Computed values

otherwise Cl-saturated Ge(001)(2×1), reaction GeCl4(g) → GeCl3* + Cl* (dissociative adsorption) at the two atoms of one dimer (bare Ge and bare Ge), periodic surface cell, 2.56 nm² by r2SCAN+rVV10 => interatomic distance of the newly created Ge-Ge bond in the reaction product 2.45 angstrom, new Cl-Ge bond length in the product 2.16 angstrom